Simulation summary

r²SCAN+rVV10 gives K₃Ca₂US₆ (space group C2/m) a nearest neighbours (U–S) of 2.64 Å, a nearest neighbours (Ca–S) of 2.84 Å and a nearest neighbours (K–S) of 3.13 Å.
r²SCAN+rVV10 gives CsNaNbBr₆ (space group P3̄1c) a nearest neighbours (Nb–Br) of 2.58 Å, a nearest neighbours (Na–Br) of 2.90 Å and a nearest neighbours (Cs–Br) of 3.56 Å.
r²SCAN+U gives La₂Fe₂O₇ (space group Fd3̄m) a nearest neighbours (Fe–O) of 1.99 Å and a nearest neighbours (La–O) of 2.25 Å.
r2SCAN meta-GGA gives CeTh₄O₁₀ (space group R3̄m) a nearest neighbours (Ce–O) of 2.34 Å and a nearest neighbours (Th–O) of 2.40 Å.
r2SCAN meta-GGA predicts that TlCm3O6 (space group Cmc21) has a nearest neighbours (Tl–O) of 2.09 Å and a nearest neighbours (Cm–O) of 2.32 Å.
r2SCAN meta-GGA gives MoNiPd (space group Imm2) a nearest neighbours (Mo–Pd) of 2.60 Å and a nearest neighbours (Mo–Ni) of 2.62 Å.
r²SCAN+rVV10 gives Rb3NaPu2Se6 (space group C2/m) a nearest neighbours (Pu–Se) of 2.84 Å, a nearest neighbours (Na–Se) of 3.03 Å and a nearest neighbours (Rb–Se) of 3.33 Å.
r²SCAN+rVV10 predicts that Tl3YBi2Se6 (space group C2/m) has a nearest neighbours (Y–Se) of 2.88 Å, a nearest neighbours (Bi–Se) of 2.94 Å and a nearest neighbours (Tl–Se) of 3.25 Å.
r2SCAN meta-GGA gives SrCeMoN₄ (space group P2₁/m) a nearest neighbours (Mo–N) of 1.80 Å, a nearest neighbours (Ce–N) of 2.32 Å and a nearest neighbours (Sr–N) of 2.55 Å.
r2SCAN meta-GGA gives CrRh₄ZnGa₂ (space group P4/mmm) a nearest neighbours (Cr–Rh) of 2.59 Å, a nearest neighbours (Rh–Ga) of 2.59 Å and a nearest neighbours (Rh–Zn) of 2.60 Å.
r²SCAN+U gives Mg₂FeIrO₆ (space group R3) a nearest neighbours (Fe–O) of 1.94 Å, a nearest neighbours (Ir–O) of 1.95 Å and a nearest neighbours (Mg–O) of 2.02 Å.
r2SCAN meta-GGA gives Li₂Ba₆Pb₃(P₄O₁₃)₂(P₂O₇)₂ (space group P1̄) a nearest neighbours (P–O) of 1.49 Å, a nearest neighbours (Li–O) of 1.93 Å, a nearest neighbours (Pb–O) of 2.42 Å and a nearest neighbours (Ba–O) of 2.65 Å.
r²SCAN+rVV10 gives Pd₅SnTe₂ (space group I4/mmm) a nearest neighbours (Pd–Te) of 2.64 Å, a nearest neighbours (Pd–Pd) of 2.81 Å and a nearest neighbours (Pd–Sn) of 2.81 Å.
r2SCAN meta-GGA predicts that Hf4Ru5In (space group P4/mmm) has a nearest neighbours (Hf–Ru) of 2.73 Å and a nearest neighbours (Ru–In) of 2.82 Å.
r2SCAN meta-GGA predicts that BaNiZn₂ (space group Cmcm) has a nearest neighbours (Ni–Zn) of 2.47 Å and a nearest neighbours (Ba–Ni) of 3.02 Å.
r²SCAN+U predicts that Cd₂FeNpO₆ (space group P1̄) has a nearest neighbours (Fe–O) of 2.04 Å, a nearest neighbours (Np–O) of 2.06 Å and a nearest neighbours (Cd–O) of 2.19 Å.
r²SCAN+rVV10 predicts that Rb₂Cr₂US₆ (space group C2/m) has a nearest neighbours (Cr–S) of 2.45 Å, a nearest neighbours (U–S) of 2.68 Å and a nearest neighbours (Rb–S) of 3.23 Å.
r²SCAN+U predicts that LiNd₂FeO₆ (space group R3̄) has a nearest neighbours (Fe–O) of 1.84 Å, a nearest neighbours (Li–O) of 2.01 Å and a nearest neighbours (Nd–O) of 2.38 Å.
r²SCAN+rVV10 predicts that RbLiMnSe₂ (space group I4̄m2) has a nearest neighbours (Li–Se) of 2.54 Å, a nearest neighbours (Mn–Se) of 2.54 Å and a nearest neighbours (Rb–Se) of 3.62 Å.
r²SCAN+rVV10 gives K3TlPu2S6 (space group C2/m) a nearest neighbours (Pu–S) of 2.71 Å, a nearest neighbours (K–S) of 3.01 Å and a nearest neighbours (Tl–S) of 3.07 Å.
r2SCAN meta-GGA gives NbV₆Mo₂ (space group C2/m) a nearest neighbours (V–Mo) of 2.57 Å, a nearest neighbours (V–V) of 2.59 Å and a nearest neighbours (Nb–V) of 2.69 Å.
r²SCAN+rVV10 gives C₁₂H₈Br₂N₄Ni (space group Fdd2) a nearest neighbours (C–H) of 1.08 Å, a nearest neighbours (C–N) of 1.16 Å, a nearest neighbours (C–C) of 1.38 Å, a nearest neighbours (Ni–N) of 2.07 Å and a nearest neighbours (Ni–Br) of 2.54 Å.
r2SCAN meta-GGA predicts that Ca2Au3Zn4Ga (space group P-4m2) has a nearest neighbours (Au–Zn) of 2.52 Å, a nearest neighbours (Zn–Ga) of 2.58 Å and a nearest neighbours (Ca–Zn) of 3.22 Å.
r2SCAN meta-GGA predicts that Ba3Ca2Ag4 (space group C2/m) has a nearest neighbours (Ag–Ag) of 2.90 Å, a nearest neighbours (Ca–Ag) of 3.08 Å and a nearest neighbours (Ba–Ag) of 3.47 Å.
r²SCAN+rVV10 gives RbLa₂CuSe₃S (space group Cmcm) a nearest neighbours (Cu–S) of 2.43 Å, a nearest neighbours (Cu–Se) of 2.46 Å, a nearest neighbours (La–S) of 2.81 Å, a nearest neighbours (La–Se) of 2.96 Å and a nearest neighbours (Rb–S) of 3.36 Å.
r2SCAN meta-GGA predicts that Y₄Fe₃In₁₆ (space group P4/mmm) has a nearest neighbours (Fe–In) of 2.57 Å, a nearest neighbours (In–In) of 2.94 Å and a nearest neighbours (Y–In) of 3.27 Å.
r2SCAN meta-GGA gives VW₆Mo₅ (space group Immm) a nearest neighbours (V–W) of 2.71 Å and a nearest neighbours (W–Mo) of 2.71 Å.
r2SCAN meta-GGA gives Sr₃Pd₃Ag (space group Cmcm) a nearest neighbours (Pd–Pd) of 2.73 Å, a nearest neighbours (Pd–Ag) of 2.75 Å and a nearest neighbours (Sr–Pd) of 3.09 Å.
r2SCAN meta-GGA predicts that Ba₂MgIn₆ (space group P3̄m1) has a nearest neighbours (In–In) of 3.02 Å, a nearest neighbours (Mg–In) of 3.07 Å and a nearest neighbours (Ba–In) of 3.63 Å.
r2SCAN meta-GGA predicts that Ta3Mn7FeAl (space group P3m1) has a nearest neighbours (Mn–Mn) of 2.36 Å, a nearest neighbours (Mn–Fe) of 2.42 Å, a nearest neighbours (Mn–Al) of 2.77 Å and a nearest neighbours (Ta–Mn) of 2.80 Å.
r²SCAN+rVV10 gives AgAuGa₂Te₄ (space group I4̄) a nearest neighbours (Ga–Te) of 2.63 Å, a nearest neighbours (Au–Te) of 2.73 Å and a nearest neighbours (Ag–Te) of 2.75 Å.
r2SCAN meta-GGA gives Rb₅Au₄ (space group P2₁/c) a nearest neighbours (Au–Au) of 2.86 Å and a nearest neighbours (Rb–Au) of 3.38 Å.